AgAuAl2O4 (space group P-6m2) by DFT-r2SCAN → density ρ 7.93 g/cc, energy above the lowest-energy combination of other phases 11 meV per atom, E_coh 5.24 eV atom⁻¹
Li2Ge3Te2O13 (space group #147) by DFT-r2SCAN → magnetic moment per atom 0.00 μB per atom